DFT results

InGaZnO4 (P2/m), Si on the Ga site complexed with an In-site vacancy (Si(Ga)–V(In)), row-ordered Ga/Zn, charge state -2, C1 symmetry
functional: PBEsol at r2SCAN's lattice
mean separation of the defect's silicon atom from 4 neighbouring oxygen atoms: 1.668 angstrom